Simulation summary

Compound & Symmetry & Case & Theory & Remark & Result \\
\hline
reaction Mo(PhMe)* → Mo(cyclo[C(CH2)CHCHCHCHCH])* + H* on Mo(110) & - & - & RPBE//rev-vdW-DF2 & - & forward activation barrier from the adsorbed reactant 0.52 eV \\
amorphous-phase Ga2O3 & - & O atom (bonded to 4 Ga; 2.82 Å from the defect) at an O vacancy (charge +2; the missing O was bonded to 3 Ga; nearest metals Ga at 1.9 Å, Ga at 2.1 Å, Ga at 2.3 Å, Ga at 3.0 Å and Ga at 3.1 Å) & DFT-r2SCAN & such values missed their lab check; a learned potential made the glass; includes a lasting rearrangement of the glass & ¹⁷O NMR quadrupolar coupling parameter C_Q -3.61 MHz; asymmetry parameter η of the electric field gradient tensor 0.51 \\
reaction Zn(Me-amd)* → Zn* + Me-amd* on Cu(111) & - & Me-amd: N,N'-dimethylacetamidinate & harmonic transition-state theory on rev-vdW-DF2 & this method missed its lab check on barriers; the saddle has no imaginary mode on a rigid slab & log10 of the rate constant of the forward reaction in s⁻¹ at 200 °C 11.8; log10 of the rate constant of the forward reaction in s⁻¹ at 300 °C 11.9; log10 of the rate constant of the forward reaction in s⁻¹ at 400 °C 12.0; log10 of the reverse reaction rate per site in s⁻¹ at unit coverages and 300 °C 11.3 \\
hydroxylated (101) face of α-cristobalite SiO2 with 4.9 OH nm⁻² present as single silanols & - & band of the rock of CH2 bonded to C and N (mixed with the rock of CH3 bonded to C; the lower in wavenumber of 2 such; 2 modes per cell) at the reacting site after the step O-H* + Hf(NEtMe)4 → O-Hf(NEtMe)3* + HNEtMe, simulation cell of 1.6 nm² & rev-vdW-DF2 & such values missed their lab check in r2SCAN+rVV10; the product may have lower forms & mean harmonic wavenumber weighted by IR intensity 776 cm⁻¹ \\
gaseous MnBr(CO)2⁻ & - & quartet, anion of: bromodicarbonylmanganese & ωB97M-V//ωB97X-D3(BJ) & the doublet is spin-contaminated, so the true gap may differ much; a ground state's spin is unsure; spin-contaminated & change in electronic energy from quartet to doublet 0.37 eV \\
outward migration of oxygen at the Al/Ni-terminated (110) surface of NiAl & - & most weakly bound atom of a 10.0 atoms/nm² O adlayer (7 per cell), the rest remaining adsorbed, from its most stable site at a depth of 2.15–4.3 Å to its most stable subsurface site within 2.15 Å of the surface & r2SCAN+rVV10 on rescaled rev-vdW-DF2 geometries & not checked against measurements & overall barrier height excluding zero-point energy 0.58 eV \\
gaseous Ni(CO)2(OH2) & - & name: aquadicarbonylnickel & B2GP-PLYP-D3(BJ)//ωB97X-D3(BJ) & not checked against measurements; the double hybrid and the other functionals disagree & vertical ionization potential 8.98 eV; adiabatic ionization potential 8.41 eV \\
isolated neutral Rb–Xe atom pair & - & lowest-energy state found, with respect to the isolated atoms & scalar-relativistic LDA & not checked against measurements & interatomic potential energy U(r) at r = 3.5 Å 0.006 eV; interatomic potential energy U(r) at r = 3.75 Å -0.031 eV; interatomic potential energy U(r) at r = 4 Å -0.045 eV \\
Si0.5Ge0.5(100)-(2×1):H with one H per dimer atom & - & surface Si atom (bonded to H, Si and Ge, and to Si of the adsorbate; 0.1 Å above the adsorbate-free surface's top heavy atom) beside reacted SiCl2 (inserted into a surface Ge-Si bond), at a coverage of 0.82/nm² & PBEsol ΔSCF on r2SCAN+rVV10 geometries & its lab check passed, but had no case like this; one random arrangement of the alloy; other products may be lower & silicon 2p3/2 ionisation energy referred to the adsorbate-free surface's vacuum level after calibration against a single measured line 104.21 eV; binding energy offset of the silicon 2p3/2 photoemission peak from the substrate's own peak 0.13 eV \\
loss of O⁻ from RhO3 on gas-phase electron attachment to leave neutral RhO2 & - & - & PBE0-D3(BJ)//ωB97X-D3(BJ) & not checked against measurements; the double hybrid and the other functionals disagree & thermodynamic threshold energy at 0 K 1.74 eV \\
amorphous In-Ga-Zn oxide (In:Ga:Zn = 3:1:2) & - & O atom (bonded to 1 In, 1 Ga and 2 Zn; 2.61 Å from the defect) at interstitial H (charge -1; as H on metal; nearest metals In at 1.7 Å, Ga at 1.9 Å, Zn at 2.9 Å, Ga at 3.0 Å and Ga at 3.2 Å) & DFT-r2SCAN & such values missed their lab check; a learned potential made the glass; usually not the lowest form at this charge & ¹⁷O NMR quadrupolar coupling parameter C_Q -2.91 MHz; asymmetry parameter η of the electric field gradient tensor 0.41 \\
(001)-oriented polar orthorhombic HfO2 film (space group Pca2_1) between two short-circuited RuAl(110) electrodes & - & 8 cation monolayers, single-domain state, abrupt contacts to CsCl-type RuAl strained onto the film, P defined relative to centrosymmetric cubic fluorite & PBEsol with a finer k-mesh on r2SCAN+rVV10 geometries & the same calculation in r2SCAN+rVV10 missed its lab check; includes any change in the interface's bonding & change in electron barrier height on polarisation reversal (pointing away from the electrode minus towards it) -0.41 eV \\
gaseous FeCl2(CO)3⁺ & - & cation of: tricarbonyldichloroiron & ωB97M-V//ωB97X-D3(BJ) & a ground state's spin is unsure & multiplicity of the most stable spin state 6 \\
oxygen interstitial (O_i) in a-In-Ga-Zn-O with In:Ga:Zn = 3:2:1 & - & at a site where it rests at charge 0 as a peroxide ion, with O bonded to Ga at 1.97 Å, Ga at 2.02 Å, Zn at 2.15 Å, and O bonded to In at 2.18 Å, Zn at 2.24 Å & DFT-r2SCAN & a learned potential made the glass; not checked against measurements, and a related check on crystals missed; the RPA puts such levels lower in energy; one site in one model & transition level ε(0/2−) measured down from the CBM 0.45 eV \\
CHCHCH(O)CHCCC(ads) → CCHCH(O)CHCCC(ads) + H(ads) on the Ru(10-11) surface & - & - & r2SCAN+rVV10//rev-vdW-DF2 & not checked against measurements & reaction energy relative to isolated adsorbed species, without coadsorbate interactions -0.84 eV \\
8-formula-unit perovskite BaTiO3 cell containing 1 N and 1 F in place of O atoms & - & lowest-energy config. found, stress = 0, SG Cm, pseudocubic a ≤ b ≤ c & r2SCAN+rVV10 & not checked against measurements; includes local shifts around the defects & polar displacement parallel to a averaged over titanium sites 0.060 Å; average Ti polar off-centering along b 0.060 Å; mean polar displacement Δ_Ti along c 0.126 Å \\
hydrolytic cleavage of the silicon–germanium bond of the SiGe model compound SiHF2-GeH3 by H2O in an aqueous medium & - & associative pathway in pure water, 3 extra explicit H2O & ωB97M-V/SMD//B3LYP-D4 & this method missed its lab check; ωB97M-V's barriers for Ge and SiGe are far above those from measured etch rates & gas-phase electronic term ΔE‡_gas of the Gibbs energy of activation at 25 °C 131.9 kJ mol⁻¹; implicit solvation contribution to the free energy barrier at 25 °C -105.2 kJ mol⁻¹; zero-point component ΔE_ZPE of the Gibbs activation energy at 25 °C -1.5 kJ mol⁻¹; finite-temperature enthalpy correction to the Gibbs free energy barrier (without ZPVE) at 25 °C 1.9 kJ mol⁻¹; −TΔS contribution to ΔG‡ at 25 °C 36.0 kJ mol⁻¹ \\
V_O in a-In-Ga-Zn-O (In:Ga:Zn = 4:2:3) & - & EF at CBM, ½O2 as reference state, 168-atom structure no. 4 & HISS & a learned potential made the glass; not checked against measurements & lowest defect formation energy over all sites, charge state +2 2.94 eV; lowest defect formation energy over all sites, charge state 0 2.92 eV \\
Ti2PbC MAX phase & - & - & DFT-r2SCAN & not checked against measurements & percentage C p character of the projected density of states at the Fermi level 2 % \\
interstitial O2 in low-density a-InGaZnO4 (5.53 g/cm³) & - & site by a void, relaxed structure for q = 0: triplet O2, zero metal coordination on each O & HISS & a learned potential made the glass; not checked against measurements, and a related check on crystals missed; one site in one model; includes a lasting rearrangement of the glass & correlation energy U including structural relaxation 0.96 eV \\
In-doped wurtzite Al0.83Sc0.17N with In on 16.7% of cation sites & - & cell and ions relaxed to zero stress, one Al32Sc8In8N48 SQS cell, single ferroelectric domain & DFT (LDA) & not checked against measurements & e33 piezoelectric coefficient 1.82 C/m²; e31 piezoelectric coefficient -0.69 C/m²; e15 piezoelectric coefficient -0.37 C/m²; effective thin-film piezoelectric coefficient e31,f -1.52 C/m² \\
bare Cu(111) surface versus a methylated amorphous SiO2 surface used to model SiOCH, with 2.8 Si-CH3 and 1.4 OH per nm² & - & initial uptake of TaCl5 after the inhibitor butanethiol (100 Pa; a layer with a one-molecule gap in each cell wherever it stays), partial pressure of the precursor: 10 Pa & transition-state theory on r2SCAN+rVV10 (no better than guessing on published processes) & this method missed its lab check on sticking probabilities; first steps on ideal surfaces, not a film's selectivity; one patch of a glass that a learned potential made; the limits are for a further step that takes 1 s or no time; the slab may have a lower form; this approach missed its lab check on selectivity & lower limit of log_10[R_uptake(Cu(111))/R_uptake(SiOCH)] at 250 °C -18.0; upper limit of log10 of the uptake rate on Cu(111) over that on SiOCH at 250 °C -5.6 \\
rutile TiO2 with 1 Al for Ti and 1 Ta for Ti in 8 formula units & - & lowest arrangement found, (101) film clamped to the lattice of MoO2, space group P1 & r2SCAN+rVV10 & not checked against measurements; for one orientation of the dopants & effective coordination number of Al 5.7; largest aluminum shift from the ideal position 0.02 Å; average Ta bond length 1.985 Å; shortest Ta–X bond (X = any bonded atom) 1.940 Å; effective coordination number of Ta 5.7; largest tantalum shift from the ideal position 0.12 Å \\
bixbyite In2O3 & Ia-3 & vacancy of In, charge 0, spin 1/2, on the In site with 6 O at a mean 2.19 Å, about C2 symmetry, nucleus: O with 4 In at 2.16 to 2.23 Å, 2.78 Å from the atom with the most spin, mean of 2 alike & DFT-HSE06 & - & l = 1 component of the spin population in the atom's PAW sphere 0.015 electrons \\
gas-phase reaction Cr(CO)5(OH2) → Cr(CO)5 + H2O & - & - & PBE0-D3(BJ) & a structure keeps a stray imaginary mode & Cr-O bond distance to the departing ligand in the reactant complex 2.221 Å; total Wiberg-Mayer bond order to the leaving ligand 0.19; k_rel (relaxed force constant) of the bond undergoing dissociation 73 N/m; q_Bader(LG), reactant (LG = leaving group) 0.06 e; bond snapping energy (electronic, unrelaxed fragments) 81 kJ mol⁻¹ \\
MoSi2 (C11b structure) with Si replaced by Mn at the (112)[1-10] STGB & - & 1.22 solutes per nm² of boundary & LDA + Landauer transport & the same calculation in r2SCAN missed its lab check on pure metals' clean boundaries; the functionals differ widely on the added resistance; what a magnetic solute adds depends strongly on the functional; the functionals differ on the solute's moment; may not be converged; sensitive to the cell, as the crystal has few channels & solute-induced increase in specific grain boundary resistance 5 fΩ m²; RA product 18.7 fΩ m²; mean reflection coefficient for electrons 73.1 %; area-normalized Landauer conductance 0.03906 ×10¹⁵ S/m² \\
gas-phase reaction NbCl5(PMe3) → NbCl5 + PMe3 & - & - & ωB97M(2)//PBE0-D3(BJ) & not checked against measurements & DH_298 (bond dissociation enthalpy) 131.2 kJ mol⁻¹ \\
Ca-substituted polar orthorhombic ZrO2 with Ca on 3.12% of cation sites and 1.56% of the O sites vacant to compensate it & - & (111) film, 0% epitaxial strain, one Zr31CaO63 SQS supercell & HSE06 on r2SCAN+rVV10 geometries & not checked against measurements & theoretical energy band gap (counting any defect levels) 5.02 eV \\
ferroelectric o-phase (Pca21) Hf0.5Zr0.5O2 (111) layer between two grounded Ru (0001) contacts & - & 6 cation planes thick, ordered alloy, at -2% biaxial strain, hcp Ru strained to fit the film, abrupt single-domain model, polarization counted from cubic fluorite & PBEsol with a finer k-mesh on r2SCAN+rVV10 geometries & the same calculation in r2SCAN+rVV10 missed its lab check; includes any change in the interface's bonding & change in electron barrier height on polarisation reversal (pointing away from the electrode minus towards it) -0.20 eV \\
TlCuSe2 & I-42d & r2SCAN structure & r2SCAN + Boltzmann transport with a constant mean free path & this method missed its lab check; its Fermi surface is small, so slight doping could change this greatly; it has a gap, or nearly one, in some functional, so may be no metal & low-field ordinary Hall constant at 295 K for a field applied along the a direction (positive if hole-like) -524 ×10⁻¹⁰ m³/C; ordinary weak-field Hall coefficient at 295 K with the field along the c axis (negative for electron-like carriers) -2550 ×10⁻¹⁰ m³/C; ordinary RH at 295 K (low-field limit, directional average, negative if electron-like) -1200 ×10⁻¹⁰ m³/C \\
bare (0001) face of alpha-phase Al2O3 & - & etch step *Al + *OH + HF(g) → *Al-F + H2O(g) (HF turning OH into H2O; once the site has reacted with 1 HF), cell area 1.37 nm² & HSE06-D3(BJ)//r2SCAN+rVV10 & not checked against measurements; a surface atom is also pulled from its site & energy change of reaction, separated reactants to products after desorption 1.73 eV; final-state energy before desorption, relative to the separated reactants 0.46 eV \\
planar-constrained hexagonal h-Al0.75Sc0.25N with 8.33% of the cations replaced by B & - & epitaxial constraint: wurtzite-phase (0001), biaxial strain -2%, single quasirandom configuration, Al32Sc12B4N48 & r2SCAN+rVV10 & not checked against measurements & a lattice parameter 3.142 Å; c-axis lattice parameter 4.689 Å \\